{"compound": "Ba3SrY8Cu4O20", "space_group": "Pm", "method": "r2SCAN+U", "n(Ba 5p) per atom summed over filled states": 5.9, "band center ε_5p − E_VBM of occupied Ba states [eV]": -11.10, "n(Y 4d) per atom summed over filled states": 1.3, "band center ε_4d − E_VBM of occupied Y states [eV]": -2.76, "n(Cu 3d) per atom summed over filled states": 9.2, "band center ε_3d − E_VBM of occupied Cu states [eV]": -3.62}
{"compound": "Y2GaSi2", "space_group": "P4/mbm", "method": "r2SCAN meta-GGA", "intensity reflection coefficient at 450 nm [%]": 51, "intensity reflection coefficient at 550 nm [%]": 56, "intensity reflection coefficient at 633 nm [%]": 54, "intensity reflection coefficient at 650 nm [%]": 54}